Simulation summary

* Ba2H6Zn (space group C2, monoclinic): HSE calculated Eg^dir 4.25 eV
* Cs2KAgCl6 (space group Fm-3m): HSE calculated Eg^dir 1.58 eV
* CuRb2S4Ta (space group C2, monoclinic): r²SCAN+rVV10 calculated Eg^dir 2.57 eV
* P2SSe2 (space group Cmc2_1, orthorhombic): HSE calculated Eg^dir 1.95 eV
* iron(III) tantalate (space group P2/c, monoclinic): HSE calculated Eg^dir 4.05 eV
* nickel rhodite (space group Fd-3m, cubic): r²SCAN calculated Eg^dir 0.79 eV
* zircon-type lutetium arsenate: HSE calculated Eg^dir 6.03 eV, crystal density 6.86 g/cm3, energy relative to the most stable decomposition products -185 meV per atom
* FeKO6Si2 (space group P1, triclinic): r²SCAN+U calculated Eg^dir 3.63 eV
* HgMn2O4 (space group I4_1/amd, tetragonal): r²SCAN+U calculated Eg^dir 1.37 eV
* As3BiTe6 (space group R-3m, rhombohedral): HSE calculated Eg^dir 0.46 eV
* Hf2O2S4Sn (space group P-3m1, trigonal): HSE calculated Eg^dir 2.74 eV
* ClRhSe (space group P6_3mc, hexagonal): HSE calculated Eg^dir 2.57 eV